Simulation summary

crystal, case, theory, remark, "log10 of the site-normalized net reaction rate in s⁻¹ at 150 °C, with competing channels neglected", "log10 of the site-normalized net reaction rate in s⁻¹ at 250 °C, with competing channels neglected", "log10 of the site-normalized net reaction rate in s⁻¹ at 350 °C, with competing channels neglected"
a-SiO2 with a surface OH coverage of 4.1 per nm², "reaction O-H* + Ru(EtCp)(dmpd) → O-Ru(EtCp)* + Hdmpd (Ru(EtCp)(dmpd) = (2,4-dimethylpentadienyl)(ethylcyclopentadienyl)ruthenium) at a full inhibitor layer of (dimethylamino)trimethylsilane (bound by SiMe3(NMe2) + H* → SiC3H9* + C2H7N; 2.8 per nm²), 1.45 nm² supercell, gas pressure 10 Pa", transition-state theory on HSE06-D3(BJ)//r2SCAN+rVV10, "not checked against measurements; from a constrained structure, not a true saddle; one patch of a glass that a learned potential made; the slab has a lower form; with estimated vibrations", -29.9, -24.5, -20.8